Computed values

Crystal & Space group & System & Functional & Remark & E$_f$ [eV per atom] \\
\hline
UAsTe & P4/nmm & - & SevenNet-l3i5 (machine-learned potential) & - & -0.66 \\
MnPb$_4$ & Fmmm & - & MACE-MPA-0 (machine-learned potential) & not the ground state & 0.24 \\
Sc$_5$As$_4$Se & I4/m & - & PET-OMAD-S (machine-learned potential) & - & -1.52 \\
YSiNO2 & Imma & - & SevenNet-l3i5 (machine-learned potential) & - & -2.27 \\
Sc$_2$SnN$_3$ & P-3m1 & - & HSE06 & doubtful: it includes the strain energy of another functional's geometry & -1.09 \\
La$_3$Cd$_2$Sn$_4$ & C2/m & - & optB88-vdW & - & -0.57 \\
Cr$_4$Zn$_2$CN & P-3m1 & - & r²SCAN & - & -0.02 \\
Ti3Rh6SnPb2 & Immm & - & MACE-MPA-0 (machine-learned potential) & - & -0.54 \\
MgIn$_2$GaSn$_2$ & Ibam & - & HSE06 & doubtful: it includes the strain energy of another functional's geometry & 0.00 \\
ZrPt$_2$Sn & P4$_2$/mmc & - & SevenNet-0 (machine-learned potential) & doubtful: it relaxed to a cell whose proportions differ from the given one's by over 8% & -0.73 \\
Cd$_3$PCl$_3$ & Pm & - & vdW-DF3-opt2 & - & -0.78 \\
Fr$_2$KInCl$_6$ & Fm-3m & - & PET-MAD-S 1.6 (machine-learned potential) & - & -1.99 \\
Cu4ZnSn & C2/m & - & PBEsol & - & 0.00 \\
Ta$_2$CoIrSi$_2$ & P-4m2 & - & HSE06 & - & -0.72 \\
FePd$_6$Ru & P4/mmm & - & MACE-MPA-0 (machine-learned potential) & - & 0.05 \\
Ti6SiC2 & P-6 & - & PET-MAD-S 1.6 (machine-learned potential) & - & -0.57 \\
ordered Cu$_2$ZnSi$_{0.5}$Ge$_{0.5}$O$_2$Te$_2$ & Amm2 & - & MACE-MPA-0 (machine-learned potential) & doubtful: it relaxed to a cell whose proportions differ from the given one's by over 8% & -0.58 \\
Ti2Nb4Ni9 & Cm & - & PBEsol & - & -0.22 \\
Hf$_2$Fe$_2$In & P4/mbm & - & TM & doubtful: it includes the strain energy of another functional's geometry & -0.19 \\
ordered Ba$_{0.5}$Ca$_{0.5}$Sc$_2$O$_4$ & F-43m & - & HSE06 & - & -3.48 \\
ordered Ga$_{0.5}$Al$_{0.5}$P$_{0.75}$Sb$_{0.25}$ & R3m & - & r²SCAN & - & -0.45 \\
K$_2$PbI$_4$ & Imma & - & LDA & doubtful: it includes the strain energy of another functional's geometry & -1.32 \\
Ta$_2$S$_5$ & C2/c & - & PBEsol & - & -0.77 \\
NiAs-type NbS & P63/mmc & started as NiAs type & RPA@r2SCAN & - & -1.16 \\
VNi$_7$ & Fm-3m & - & vdW-DF-cx & doubtful: it includes the strain energy of another functional's geometry & -0.09 \\
MoNi7 & Fm-3m & - & MS-PBEl & doubtful & 0.07 \\
HfZr$_2$Pt$_4$Bi$_4$ & Aem2 & - & MACE-MPA-0+D3(BJ) (machine-learned potential) & - & -0.58 \\
Ti$_3$CoNi$_2$Si$_3$ & P3m1 & - & r²SCAN & - & -0.32 \\
NaV$_2$S$_2$O & P4/mmm & - & r2SCAN+D3(BJ)-ATM & - & -1.69 \\
Ba$_2$Zn$_2$PBiO & Cm & - & LDA & doubtful: it includes the strain energy of another functional's geometry & -1.14 \\
CaCuCl4 & I4/mcm & - & MACE-MPA-0 (machine-learned potential) & - & -1.50 \\
HgMnTe$_2$ & P3m1 & - & vdW-DF2 & not the ground state & -0.05 \\